When Fe5CoPtNi5 in Cm is calculated with EAM (force field), the G_VRH is 51.43 GPa, the VRH-averaged elastic modulus E is 139.0 GPa, the maximum zone-centre vibrational frequency of the computational cell is 302.3 1/cm, the VRH Poisson's ratio is 0.351, the longitudinal wave speed cL in a polycrystal is 4.716 km/s and the polycrystalline shear wave velocity is 2.258 km/s.
When MgVO3 in Cmcm is calculated with SevenNet-0 (machine-learned potential), the G_VRH is 24.90 GPa, the VRH-averaged elastic modulus E is 68.99 GPa and the VRH Poisson's ratio is 0.386.
We ran PET-OMat-S (machine-learned potential) on Fe₅Ir₇ in #65 (remark: not the ground state) and found that its G_VRH is 177.5 GPa, its VRH-averaged elastic modulus E is 418.1 GPa, its VRH Poisson's ratio is 0.178, its longitudinal wave speed cL in a polycrystal is 5.094 km/s, its polycrystalline shear wave velocity is 3.189 km/s and its Debye temperature from elastic constants is 446.1 K.
We ran r²SCAN on chalcopyrite BeSiAs₂ and found that its G_VRH is 63.95 GPa, its VRH-averaged elastic modulus E is 152.9 GPa, its second-order elastic constant C11 is 146.8 GPa, its second-order elastic constant C12 is 51.56 GPa, its second-order elastic constant C13 is 52.11 GPa and its second-order elastic constant C33 is 149.3 GPa.
When Zn2InPN4 in Pmn21 is calculated with PET-MAD-S 1.6 (machine-learned potential), the G_VRH is 85.42 GPa, the VRH-averaged elastic modulus E is 220.3 GPa, the VRH Poisson's ratio is 0.290, the longitudinal wave speed cL in a polycrystal is 6.937 km/s, the polycrystalline shear wave velocity is 3.775 km/s and the Debye temperature from elastic constants is 555.2 K.
We ran MACE-MPA-0 (machine-learned potential) on SrCaS₂ in #141 and found that its G_VRH is 35.96 GPa, its VRH-averaged elastic modulus E is 88.32 GPa, its second-order elastic constant C11 is 114.8 GPa, its second-order elastic constant C12 is 22.41 GPa, its second-order elastic constant C13 is 22.59 GPa and its second-order elastic constant C33 is 122.2 GPa.
When Ba₃Sr₃Sn₂O₂ in #166 is calculated with r²SCAN, the G_VRH is 33.19 GPa, the VRH-averaged elastic modulus E is 79.66 GPa, the second-order elastic constant C11 is 89.06 GPa, the second-order elastic constant C12 is 21.58 GPa, the second-order elastic constant C13 is 21.46 GPa and the second-order elastic constant C33 is 91.12 GPa.
When W5Ag3 in Immm is calculated with EAM (force field) (remark: doubtful: it relaxed to a cell whose proportions differ from the given one's by over 8%), the G_VRH is 82.70 GPa, the VRH-averaged elastic modulus E is 221.8 GPa, the VRH Poisson's ratio is 0.341, the longitudinal wave speed cL in a polycrystal is 4.731 km/s, the polycrystalline shear wave velocity is 2.323 km/s and the Debye temperature from elastic constants is 303.1 K.
When Hf₂STe₃ in #164 is calculated with MACE-MPA-0+D3(BJ) (machine-learned potential), the G_VRH is 19.91 GPa, the VRH-averaged elastic modulus E is 47.84 GPa, the second-order elastic constant C11 is 80.45 GPa, the second-order elastic constant C12 is 12.29 GPa, the second-order elastic constant C13 is 10.81 GPa and the second-order elastic constant C33 is 32.74 GPa.
We ran HSE on NaLi₃Mn₂Br₄Cl₄ in #6 and found that its G_VRH is 11.63 GPa, its VRH-averaged elastic modulus E is 29.38 GPa, its maximum spin magnetic moment on a single atom is 4.629 μB, its E_mix (ref. Li₂MnBr₂Cl₂ and Na₂MnBr₂Cl₂, both Pmm2) is -0.392 meV atom⁻¹, its VRH Poisson's ratio is 0.264 and its longitudinal wave speed cL in a polycrystal is 3.402 km/s.
We ran PET-OMAD-S (machine-learned potential) on Ba₄AuAg₂ in #12 and found that its G_VRH is 9.56 GPa, its VRH-averaged elastic modulus E is 24.71 GPa, its VRH Poisson's ratio is 0.293, its longitudinal wave speed cL in a polycrystal is 2.360 km/s, its polycrystalline shear wave velocity is 1.278 km/s and its Debye temperature from elastic constants is 125.2 K.
When PtCuGa₄ in #123 is calculated with SevenNet-l3i5 (machine-learned potential), the G_VRH is 9.03 GPa, the VRH-averaged elastic modulus E is 26.09 GPa, the second-order elastic constant C11 is 96.46 GPa, the second-order elastic constant C12 is 62.85 GPa, the second-order elastic constant C13 is 72.94 GPa and the second-order elastic constant C33 is 86.23 GPa.